{"compound": "A15 triniobium germanide", "method": "GGA-PBEsol", "average DOS within approximately ±0.2 eV of the Fermi level [states/eV per atom]": 1.339}
{"compound": "ZrNiGe₂", "space_group": "Pmn2₁", "method": "LDA", "average DOS within approximately ±0.2 eV of the Fermi level [states/eV per atom]": 0.387}
{"compound": "MoWB2", "space_group": "I41md", "system": "on the lattice of MoCrB2", "method": "LAK", "average DOS within approximately ±0.2 eV of the Fermi level [states/eV per atom]": 0.266}
{"compound": "NbSe2", "system": "sheet, -1.2% biaxial strain in its plane", "method": "GGA-PBE", "average DOS within approximately ±0.2 eV of the Fermi level [states/eV per atom]": 0.891, "energy relative to the unstrained structure [meV/atom]": 4.188, "mean normal membrane stress (tension positive) [N/m]": -1.496}